DFT results

r2SCAN run on Ga₁₀Si₂O₁₉ (Cmc2₁) finished: energy of formation = -2.18 eV/atom
HSE06 run on InAs₂O₆ (Cc) finished: energy of formation = -1.31 eV/atom
r²SCANh run on SrZrN₂ (R3̄m) finished: energy of formation = -1.57 eV/atom
r2SCAN run on Mo₁₉Si₅B₁₆ (P4̄m2) finished: energy of formation = -0.48 eV/atom
r2SCAN run on ZrTaN₂ (P6₃/mmc) finished: energy of formation = -1.51 eV/atom
r²SCANh run on GaTaO₄ (gallium orthotantalate) (I4₁md) finished: energy of formation = -2.67 eV/atom
r2SCAN run on Cu3S2 (R-3m) finished: energy of formation = -0.23 eV/atom
r2SCAN run on Ca₃PbS₄ (P2₁/m) finished: energy of formation = -2.00 eV/atom
r2SCAN run on Sc4Zr4In (I4/mmm) finished: energy of formation = -0.07 eV/atom
r2SCAN run on EuZn₁₅Ge₁₆As₂₄P₈ (P1) finished: energy of formation = -0.24 eV/atom
r2SCAN run on Ru9Pt8Cu6Au4 (Cm) finished: energy of formation = -0.04 eV/atom
r2SCAN run on ThZrO₄ (P2/c) finished: energy of formation = -3.93 eV/atom
r²SCAN+rVV10 run on BaAc₂GeSe₂ (Pmmn) finished: energy of formation = -1.87 eV/atom
r²SCAN+rVV10 run on CaSc₇In₈Te₁₆ (P1̄) finished: energy of formation = -1.00 eV/atom
r²SCAN+U+rVV10 run on Mn13(As3O6)4(OH)14 (P-1) finished: energy of formation = -1.52 eV/atom
HSEsol run on ScNb₃O₆ (P6₃22) finished: energy of formation = -2.94 eV/atom
r²SCAN+rVV10 run on CuGeSbTe (R3̄m) finished: energy of formation = 0.06 eV/atom
r2SCAN run on Li₃InN₂ (Ia3̄) finished: energy of formation = -0.45 eV/atom
r²SCANh run on Ga₁₆Sn₇SiO₄₀ (Pmm2) finished: energy of formation = -1.98 eV/atom
r2SCAN run on SrCaU₂O₈ (C2/m) finished: energy of formation = -3.46 eV/atom
r²SCAN+rVV10 run on CdIn₄Sb₄S (R3m) finished: energy of formation = -0.28 eV/atom
HSE06+D3 run on RbKLiAlAs₂ (Cmce) finished: energy of formation = -0.78 eV/atom
r2SCAN run on Sb₄SiS₈ (F4̄3m) finished: energy of formation = -0.36 eV/atom
r2SCAN run on CsIr3O6 (P63/mcm), no spin finished: energy of formation = -0.94 eV/atom
r²SCAN+rVV10 run on Ca₂Sn (dicalcium stannide) (P4/n) finished: energy of formation = -0.71 eV/atom
r2SCAN run on Ni₆Ge₃Sb (Pmc2₁) finished: energy of formation = -0.24 eV/atom
HSE06 run on La₂₄V₇BO₄₈ (Pm) finished: energy of formation = -3.33 eV/atom
HSE06 run on Ca3V12O29(BO3) (P1) finished: energy of formation = -2.60 eV/atom
rev-vdW-DF2 run on Ga₈SbBr₈Cl₇ (C2) finished: energy of formation = -0.82 eV/atom
r2SCAN run on MoCrAl₄ (F222) finished: energy of formation = -0.19 eV/atom
r2SCAN run on tetragonal beta-bismuth sesquioxide finished: energy of formation = -1.27 eV/atom; vs experiment: Bi2O3 (monoclinic, P21/c): formation enthalpy = -574 kJ/mol (298 K)
r2SCAN run on TaVC₂ (I4₁/amd) finished: energy of formation = -0.58 eV/atom